{"compound": "FeCoMn₂ intermetallic", "space_group": "F4̄3m", "method": "DFT (PBE)", "a [angstrom]": 5.673, "theoretical density [g/cc]": 8.173, "mean NN distance [angstrom]": 2.457, "min. Mn–1NN distance [angstrom]": 2.457, "maximum first-shell Mn–neighbour separation r_max [angstrom]": 2.457}
{"compound": "strontium titanium ruthenium oxide (Sr₂TiRuO₆)", "space_group": "I4/m", "method": "r2SCAN meta-GGA", "a [angstrom]": 5.538, "c-axis length [angstrom]": 7.859, "theoretical density [g/cc]": 5.789, "mean NN distance [angstrom]": 2.099}